Simulation summary

Crystal & Space group & System & Method & N(E) within ~0.2 eV of E$_F$ [states/eV per atom] \\
\hline
HfZr3Ge2N2 & P3m1 & on the lattice of HfZr3Sn2N2 & optB88-vdW & 0.436 \\